{"formula": "NbRuCoPt", "sg": "Pmmm", "case": "(001)-plane biaxial strain: +1.5%", "xc": "r2SCAN", "volume [Å³/atom]": 14.2}
{"formula": "C₆H₄Br₂O₂S", "sg": "Pc", "case": "(001)-plane biaxial strain: +2%, cell clamped out of plane", "xc": "HSE06+D3(BJ)", "average electron effective mass [mₑ]": 0.96}
{"formula": "Y₂Sc₃GaN₆", "sg": "Pm", "xc": "PET-OMAD-S (machine-learned potential)", "bulk modulus B [GPa]": 182}
{"formula": "GaGe", "sg": "F4̄3m", "xc": "PBEsol", "remark": "without LO-TO splitting", "maximum zone-center phonon frequency (no LO-TO splitting) [cm-1]": 201}
{"formula": "GaAl₃BSb₅", "sg": "R3m", "xc": "PBEsol", "enthalpy of formation [eV per atom]": 0.10}
{"formula": "Sr₃HfSnO₇", "sg": "I4mm", "xc": "MACE-MPA-0 (machine-learned potential)", "enthalpy of formation [eV per atom]": -2.94}
{"formula": "Bi4Se7S", "sg": "Cm", "case": "-1.6% uniaxial strain along [010]", "xc": "rev-vdW-DF2", "calculated direct gap E_g,dir [eV]": 0.633}
{"formula": "Ag₂Co₅Cu", "sg": "Cmmm", "xc": "PBEsol", "volume [Å³/atom]": 12.1}